Simulation summary

At the rev-vdW-DF2 level, an ordered monolayer of the alkyne C14H26 (R-C≡CH → RCC* + ½ H2, R = dodecyl) on W(110) (clean surface) (4.04 molecules per nm², 2 per cell) (remark: this kind of calculation missed its lab check) shows a height of the monolayer's topmost atom above that of the uncoated surface, excluding hydrogen atoms of 13.2 Å.

According to harmonic transition-state theory on optB88-vdW//rev-vdW-DF2, SiH$_{3}$OC(CH$_{3}$)(CHC(CH$_{3}$)(O))(ads) → SiH$_{2}$OC(CH$_{3}$)(CHC(CH$_{3}$)(O))(ads) + H(ads) on CoSi(100) (Co/Si-terminated) (remark: the same calculation in rev-vdW-DF2 missed its lab check on barriers; it probably has a faster way to split) has a log10(k$_{rev}$/s⁻¹) at 300 °C, per site at unit coverages of 9.5 and a log10 of the reactive sticking coefficient at 300 °C of 0.0.

At the B2GP-PLYP-D3(BJ)//ωB97X-D3(BJ) level, gaseous InHI (name: hydridoiodoindium) (remark: not checked against measurements; probably a little low, as the bonds to iodine come out too short) shows a vertical electron affinity EA_v of 1.70 eV and a vertical detachment energy of the anion of 2.54 eV.

According to PBEsol ΔSCF on r²SCAN+rVV10 geometries, an O atom (in CHNO; bonded to C; accepting 2 H bonds from O) of reacted HNCO (turned into CH2NO2 (with OH from the slab, on Si)) on α-cristobalite SiO$_{2}$ (101) with silanol number α$_{OH}$ = 4.9 nm⁻² (single silanols) (coverage 0.61 per nm²) (remark: its lab check passed, but had no case like this; other products may be lower) has a BE(O 1s) relative to E$_{vac}$ of the surface prior to adsorption (single-line experimental calibration) of 537.88 eV and an O 1s core-level shift with respect to the substrate line of -0.06 eV.

According to HSE06 hybrid DFT, a lithium substitutional on indium in zinc-blende InP (F$\bar{4}$3m) (net spin 0 μB at charge 0 and 1 μB at charge -1) has a ΔQ in the one-dimensional configuration coordinate diagram (0/-1) of 11.69 amu^½ Å and a maximum atomic displacement between charge states 0 and -1 of 0.98 Å.

According to HSE06 hybrid DFT, an oxygen substitutional on carbon neighboring an oxygen substitutional on carbon in 4H-CSi (4H polytype, charge +1, spin 1/2, on the hexagonal site of C and the hexagonal site of C, about C1 symmetry, nucleus: O with 3 Si at 1.81 to 1.87 Å, part of the defect, 3.91 Å from the atom with the most spin) (remark: this charge is never the stable one) has a ¹⁷O principal hyperfine coupling constant (smallest in magnitude) of -0.03 MHz, a ¹⁷O A-tensor eigenvalue of intermediate magnitude of 0.22 MHz, a ¹⁷O HFC principal value A$_{ii}$ (greatest in magnitude) of -1.72 MHz and a core correction A$_{1c}$ to the ¹⁷O Fermi-contact hyperfine coupling of 0.48 MHz.

At the DD-r²SCAN level, a nitrogen vacancy neighboring a silicon vacancy in β-N$_{4}$Si$_{3}$ (P6$_{3}$/m) (in its lowest form at each charge) (remark: not checked against measurements) shows a relaxation volume ΔV$_{rel}$ of the -3 charge state, Fermi energy at the valence band edge of -1.2 Å3, a relaxation volume in charge state -3 with the Fermi level at the conduction band minimum of -7.9 Å3, a strain derivative of the defect formation energy, dE_f/dε, for biaxial tension in the (001) plane, q = -3, E$_{F}$ at the VBM of 150 meV/%, a strain derivative of the defect formation energy for uniaxial stress along [100] (tensile strain positive), charge state -3, E$_{F}$ at the VBM, minimum over defect orientations of -47 meV/% and a strain coefficient of the formation energy (tension positive) for uniaxial loading along [100] with free lateral relaxation, most positive over orientations, charge -3, Fermi level at E$_{V}$ of 101 meV/%.

According to transition-state theory on rev-vdW-DF2//r²SCAN+rVV10 (no better than guessing on published processes), the initial uptake of tetrakis(dimethylamido)hafnium after the inhibitor bis(dimethylamino)dimethylsilane (100 Pa; a layer with a one-molecule gap in each cell wherever it stays) on bare Ru(0001) vs. a-HfO$_{2}$ (6.7 OH/nm²) (precursor at 10 Pa) (remark: this method missed its lab check on sticking probabilities; first steps on ideal surfaces, not a film's selectivity; one patch of a glass that a learned potential made; this approach missed its lab check on selectivity; uptake on HfO2 may be too high; uptake on Ru(0001) is rough) has a log10 of the Ru(0001)/HfO$_{2}$ uptake rate ratio at 150 °C of -6.1, a log10 of the Ru(0001)/HfO$_{2}$ uptake rate ratio at 250 °C of -7.0 and a log10 of the Ru(0001)/HfO$_{2}$ uptake rate ratio at 350 °C of -7.3.

At the r²SCAN+rVV10//rev-vdW-DF2 level, cleavage of hydrogen from surface-bound CH$_{3}$CH, with CH$_{3}$C and H both staying adsorbed, on θ-CuAl$_{2}$(001) terminated by aluminum (remark: the same calculation in rev-vdW-DF2 missed its lab check; the surface itself rearranges) shows an activation energy from the adsorbed reactant of 1.56 eV.

At the r²SCAN with semicore states level, an O atom (bonded to 1 In, 1 Ga and 1 Zn at 1.78 to 2.14 Å) in amorphous InGaZnO4 of low density (4.75 g/cm³) (defect-free, quenched sample 5) (remark: such values missed their lab check; a learned potential made the glass; the sign means little, as η is near 1) shows a ¹⁷O quadrupole coupling constant (C_Q) of 3.76 MHz.

At the HSE06 hybrid DFT level, regular Si-Si bond near the SiO$_{2}$/Si(001) interface (0.2 Å into the amorphous SiO2 from interface 2, total charge 0, reaction: Si-Si + NH3 → Si-NH2 + H-Si) (remark: one path at one site in one model; the bonds that change differ from those named; not checked against measurements) shows an energy of the reaction-path starting point relative to the neutral site and NH$_{3}$ at infinite separation of -0.02 eV, an E$_{TS}$ − E(site⁰) − E(NH$_{3}$, gas) of 3.07 eV and a FS energy referenced to the separated reactants, neutral site and gas-phase NH$_{3}$ of 2.19 eV.

At the HSE06 hybrid DFT level, a Si dangling bond (backed by three N) near the interface of SiO2 on Si3N4 (model 2) (5.4 Å into the amorphous Si3N4 from interface 1) (remark: one site in one model; a metastable level; the defect moves or rebonds away from this site; this method missed its lab check) shows a thermodynamic charge-state transition energy (0/-1) measured from the valence band top of amorphous Si$_{3}$N$_{4}$ of 1.30 eV, a trap level (0/-1) below E$_{C}$ of a-Si$_{3}$N$_{4}$ of 3.14 eV, a thermodynamic charge-state transition energy (0/-1) measured from the valence band top of amorphous SiO$_{2}$ of 4.06 eV and a trap level (0/-1) below E$_{C}$ of a-SiO$_{2}$ of 3.41 eV.

According to r²SCAN ΔSCF on r²SCAN+rVV10 geometries, a surface Ti atom (bonded to 5 N, and to F of the adsorbate; level with the adsorbate-free surface's top heavy atom; one of 4 alike) beside intact adsorbed MoF6 on bare, unpassivated (100) TiN (coverage 0.86 per nm²) (remark: its lab check passed, but had no case like this) has a Ti 2p3/2 core-level shift with respect to the substrate line of 0.24 eV, a Ti 2p3/2 initial-state shift vs. the substrate line of 0.22 eV and a final-state component of the Ti 2p3/2 CLS (referenced to the substrate line) of 0.02 eV.

At the ωB97M-V/SMD//B3LYP-D4 level, Si–C bond cleavage in Si(OH)F$_{2}$-CH$_{2}$SiH$_{3}$ (SiC or SiCO cluster model) via acid hydrolysis with H$_{3}$O⁺ in water (3 further explicit waters, etchant at 1 mol/L, associative path) (remark: this method missed its lab check; a structure keeps a stray imaginary mode; probably too high, as the hydronium must stay beside the bond) shows a Gibbs free energy change for forming the intermediate adduct from the separated reactants at 25 °C of 57.5 kJ mol⁻¹.

At the r2SCAN meta-GGA level, an adatom of molybdenum on (111)-oriented b.c.c. molybdenum (ideal cut) (remark: this method missed its lab check; this ideal face wouldn't be stable in equilibrium) shows a diffusion barrier E$_{m}$ of 2.14 eV.

According to HSE06 ΔSCF on r²SCAN+rVV10 geometries, a surface N atom (bonded to 3 Al, and to Al of the adsorbate; 1.7 Å below the adsorbate-free surface's top heavy atom) beside the adsorbed product of the step N-H* + AlMe2Cl → N-AlMeCl* + CH4 on AlN(10-10), with one NH2 on each top Al and one H on each top N (coverage 1.08 per nm²) (remark: its lab check passed, but had no case like this; the product may have lower forms) has a BE(N 1s) relative to E$_{vac}$ of the surface prior to adsorption (single-line experimental calibration) of 401.14 eV and a N 1s core-level shift with respect to the substrate line of 0.20 eV.